Calculated properties

Q: What does r²SCAN+rVV10 give for Na3PaCl7 [Cm]?
A: The nearest-neighbour Pa–Cl distance is 2.65 Å and the nearest-neighbour Na–Cl distance is 2.70 Å.

Q: What does r²SCAN+rVV10 give for CrCuTe4 [P2/m, monoclinic]?
A: The single-crystal elastic constant C44 is 20.4 GPa, the single-crystal elastic constant C55 is 25.8 GPa, the single-crystal elastic constant C66 is 22.7 GPa, the single-crystal elastic constant C15 is 6.1 GPa, the single-crystal elastic constant C25 is -11.3 GPa and the single-crystal elastic constant C35 is 5.3 GPa.

Q: What does r²SCAN+rVV10 give for Er2NdTl3S6 [C2/m, monoclinic]?
A: The V/N is 26.0 Å3/atom.

Task: estimate the r²SCAN shifted to the HSE06 gap result for Mg2TeSe [R-3m, rhombohedral].
Answer: n⊥c (λ = 589 nm) 2.86 and nc(589 nm) 2.80

Q: What does r2SCAN meta-GGA give for CoSc3 [Immm, orthorhombic]?
A: The lightness in the CIE L*a*b* color space is 75, the CIE 1976 a* coordinate is 2, the b* value is -1 and the chroma C* is 2.

Q: What does r²SCAN+rVV10 give for the 121Sb Mössbauer effect in ZnBa2Sb2 [Cmc21, orthorhombic]?
A: The mean IS (vs. InSb) is 0.83 mm/s.

Task: estimate the r2SCAN meta-GGA result for KAc(SeO3)2 [R-3].
Answer: Se 4p orbital occupancy per atom 2.1, band center ε_4p − E_VBM of occupied Se states -4.79 eV, O 2p orbital occupancy per atom 4.8 and band center ε_2p − E_VBM of occupied O states -2.47 eV

Task: estimate the r2SCAN meta-GGA result for Pd12FeHf3 [P4/mmm, tetragonal].
Answer: enthalpy of formation -0.71 eV atom⁻¹

Q: What does r²SCAN+rVV10 give for C34H42Si4 [P-1]?
A: The calculated bandgap energy is 1.29 eV.

Task: estimate the HSE06 hybrid DFT result for CsLuMnSe3 [Cmcm].
Answer: calculated minimum direct band gap 3.10 eV

Task: estimate the r2SCAN meta-GGA result for LaNiAuGe2 [P4/nmm].
Answer: Ni NQCC (absolute value) 6.13 MHz and highest NQR transition frequency for Ni 3.07 MHz

Q: What does r2SCAN meta-GGA give for BaY(BO3)2 [R-3]?
A: The Vzz(Ba) is 2.58 ×10²¹ V/m², the η of the EFG at Ba is 0.00, the Ba NQCC (absolute value) is 14.7 MHz, the highest NQR transition frequency for Ba is 7.35 MHz, the Vzz(Y) is -2.85 ×10²¹ V/m² and the η of the EFG at Y is 0.00.

Task: estimate the r2SCAN meta-GGA result for SnAuCa2 [P4/mmm, tetragonal].
Answer: spectral width of the indefinite-permittivity range 0.06 eV and mean imaginary part of the interband dielectric function from 800 to 2500 nm 35

Q: What does r2SCAN meta-GGA give for Zn6Rh2Mn [C2/m, monoclinic]?
A: The DOS at EF is 0.29 per eV per atom.

Task: estimate the r2SCAN meta-GGA result for CsC8 [P6/mmm].
Answer: DOS at EF 0.21 per eV per atom

Task: estimate the r²SCAN+rVV10 result for C16H32CoN2O16P4 [P-1].
Answer: V/N 9.4 Å3/atom